CdHg<sub>2</sub>F<sub>8</sub> (P-1, no. 2) / HSE06 / theoretical band gap: 1.83 eV
CuAuTeSe3 (P21/m) / HSE06 / theoretical band gap: 0.33 eV
Rb<sub>3</sub>P<sub>11</sub> (Pbcn, no. 60) / HSE06 / theoretical band gap: 2.61 eV
PuMnTlCl<sub>6</sub> (P-31c, no. 163) / HSE06 / theoretical band gap: 3.57 eV
AgInGeS4 (I-4) / r2SCAN / theoretical band gap: 1.90 eV
IrAg<sub>3</sub>Br<sub>8</sub> (R-3m, no. 166) / HSE06 / theoretical band gap: 0.00 eV
AmPaBa<sub>2</sub>O<sub>6</sub> (R-3m, no. 166) / HSE06 / theoretical band gap: 3.07 eV
Hf3Sb (I-4) / r2SCAN / theoretical band gap: 0.00 eV